Simulation summary

According to PBEsol on HSE06 geometries, a vacancy of O next to a vacancy of Zr in HfZrO4 in Pc (polar orthorhombic phase, Hf and Zr in alternate (001) planes, charge -1, spin 1/2, on the O site with 1 Hf and 2 Zr at a mean 2.11 Å, about C1 symmetry, nucleus: Hf with 7 O at 2.04 to 2.26 Å, 2.09 Å from the atom with the most spin) (remark: this charge is never the stable one; the isotropic part lacks core polarization) has an isotropic component of the ¹⁷⁷Hf hyperfine tensor of -18.4 MHz and an axial part (A∥ − A_iso)/2 of the ¹⁷⁷Hf hyperfine tensor of 0.32 MHz.